DFT results

vacant arsenic site near the boundary between the HfO₂ overlayer and gallium-terminated GaAs(001), IF 1, upper cation-terminated (001) GaAs face against HfO₂, depth 1.8 Å in GaAs, NN: 4 Ga by DFT-HSE06 (remark: one site in one model; one charge is only metastable; the defect moves or rebonds away from this site; not converged with the cell's size; this method missed its lab check; includes rebonding) → trap energy ET − Ev in GaAs band-edge reference, vertical transition -4 → -3 1.57 eV, reorganisation energy released in charge state -3 after vertical charge transition from -4 0.68 eV, mass-weighted distortion ΔQ (-3/-4) 30.1 amu^½ Å
Ga_As point defect close to the Al₂O₃/GaAs(001) interface, As-terminated on the GaAs side, 6.5 Å into the GaAs from interface 2, the lower As-terminated (001) face of GaAs against Al2O3, at a site bonded to 4 Ga by DFT-HSE06 (remark: one site in one model; one charge is only metastable; not converged with the cell's size; this method missed its lab check) → trap energy ET − Ev in GaAs band-edge reference, vertical transition +1 → 0 0.18 eV, reorganisation energy released in charge state 0 after vertical charge transition from +1 0.22 eV, mass-weighted distortion ΔQ (+1/0) 3.2 amu^½ Å